First-principles data

| crystal | case | theory | result |
|---|---|---|---|
| activated complex in the gas-phase reaction between WF6 and cyclic OSiH2OSiH2OSiH2OSiH2 yielding W(OSiH2OSiH2OSiH2OSiH2F)F5 | singlet path; second reactant: a molecular model of a siloxane ring of four Si; surface modeled: silica | ωB97X-D3(BJ) | bond-breaking W···F distance 2.11 angstrom; Mayer bond order (MBO) of the W–F bond being broken 0.46; bond-breaking Si···O distance 1.90 angstrom; Mayer bond order (MBO) of the Si–O bond being broken 0.57; W-O distance (forming bond) 2.03 angstrom; Mayer bond order of the forming W-O bond 0.68 |
| bimolecular gas-phase exchange WF6 + Zn(C2H5)2 → W(C2H5)F5 + Zn(C2H5)F | - | ωB97X-D3(BJ) | reacting W-F bond length in reactant 1 1.84 angstrom; Mayer bond order of the first reactant's reacting tungsten–fluorine bond 1.09; q_Hirshfeld(W) in the first reactant 0.99 e; second reactant's reacting Zn–C bond length 1.96 angstrom; Zn–C Mayer bond order in the second reactant (reacting bond) 0.97; Hirshfeld (stockholder) charge of zinc in the second reactant 0.48 e |
| gas-phase reaction WF6 + cyclo[NHSiH2NHSiH2] → W(NHSiH2NHSiH2F)F5 | second reactant: a molecular model of a silazane ring of two Si; surface modeled: silicon nitride | ωB97X-D3(BJ) | internuclear distance R(W-F) of the ruptured bond in the reaction product 5.97 angstrom; Mayer bond order between the formerly bonded W and F atoms in the product 0.00; d(W–N) of the new bond in the product 1.92 angstrom; Mayer's bond order for the new tungsten-nitrogen bond in the reaction product 1.33; d(Si–F) of the new bond in the product 1.60 angstrom; Mayer's bond order for the new silicon-fluorine bond in the reaction product 1.10 |
| an intermediate of the gas-phase ligand exchange WOF4 + Al(CH3)3 → WO(CH3)F3 + Al(CH3)2F | singlet, with both the old and the new bonds | ωB97X-V | r(W–F) of the scissile bond 2.01 angstrom; MBO(W–F) for the bond broken during the reaction 0.55; r(Al–C) of the scissile bond 2.09 angstrom; MBO(Al–C) for the bond broken during the reaction 0.67; distance between the W and C atoms that become bonded in the reaction 2.51 angstrom; MBO(W–C) for the bond formed during the reaction 0.43 |